Computed values

crystal  space group  method  result
Sc₆CP₂S₃  C2/m  DFT (r2SCAN)  Sc 3d partial density of states at the Fermi level per eV per Sc atom 0.51; C 2p partial density of states at the Fermi level per eV per C atom 0.050; P 3p partial density of states at the Fermi level per eV per P atom 0.070; S 3p partial density of states at the Fermi level per eV per S atom 0.056
Mg₂B₂₅  P4̄n2  DFT (r2SCAN)  bulk modulus (K) 204 GPa
InGeF₇  P2₁  DFT (r2SCAN)  valence-band separation E_v1 − E_v2 0.03 eV
Al₆GaZn₅  C2/m  DFT (r2SCAN)  ⟨q_Bader⟩(Zn) -0.39 e; ⟨q_Bader⟩(Ga) -0.63 e; ⟨q_Bader⟩(Al) 0.43 e
Cu₈Y₆P₈O₃  C222  DFT (r2SCAN)  heat of formation -1.38 eV per atom
Ruddlesden–Popper FeSr₂O₃F  -  r²SCAN+U  second-order elastic constant C11 177 GPa; second-order elastic constant C12 89.9 GPa; second-order elastic constant C13 68.4 GPa; second-order elastic constant C33 179 GPa; second-order elastic constant C44 42.2 GPa; second-order elastic constant C66 77.8 GPa
Sn₃FeV₁₂  Pmmm  DFT (r2SCAN)  closest V–V contact distance 2.20 Å; V–Fe nearest-neighbor distance 2.59 Å; V–Sn nearest-neighbor distance 2.71 Å
Sc3Ti  P63/mmc  DFT (r2SCAN)  DOS(E_F) 1.19 per eV per atom
LiErGe  P-62m  DFT (r2SCAN)  optical dielectric constant (real part, 633 nm) 12; imaginary part of the dielectric constant at a wavelength of 633 nm 23
NiAs₂O₄  P4₂/mbc  r²SCAN+U  basal-plane hole effective mass 2.0 m_0; hole effective mass along the c axis 1.4 m_0
Mg2VO4  I41/amd  hybrid DFT (HSE06)  theoretical min. direct gap 2.37 eV
Zr₃SBr₇  P3m1  r²SCAN+rVV10 shifted to the HSE06 gap  theoretical blueshift of the absorption onset from the bandgap 0.13 eV; direct optical absorption onset E_onset at 10 μm⁻¹ 1.66 eV; direct-transition absorption coefficient α(589 nm) 5.9 per μm; ideal solar cell efficiency η (thickness L = 0.5 μm, direct absorption) 27.6 %
ZnPdTi₂  I4/mmm  DFT (r2SCAN)  Ti 3d orbital occupancy per atom 3.0; Ti 3d-band center vs. E_F (occupied states) -1.56 eV; Pd 4d orbital occupancy per atom 9.3; Pd 4d-band center vs. E_F (occupied states) -3.70 eV; Zn 3d orbital occupancy per atom 9.9; Zn 3d-band center vs. E_F (occupied states) -7.24 eV
AuRu₂Y₅  I4/mcm  DFT (r2SCAN)  plasma energy 2.26 eV; RMS Fermi velocity 2.53 ×10⁵ m/s; product of electrical resistivity ρ and carrier mean free path λ 26.4 ×10⁻¹⁶ Ω m²; min. plasma freq. 1.86 eV; plasma frequency along the direction where it is highest 2.44 eV; ρλ product along the best axis 23.5 ×10⁻¹⁶ Ω m²
LaAs₃S₆  P2₁/m  r²SCAN+rVV10  formation energy relative to the convex hull 79 meV/atom; atomization energy per atom 3.89 eV per atom; ρ_calc 3.96 g/cm³
CrI3  R-3  r²SCAN+U+rVV10  electron eff. mass (ab plane) 4.0 m_0; electron effective mass along c 2.0 m_0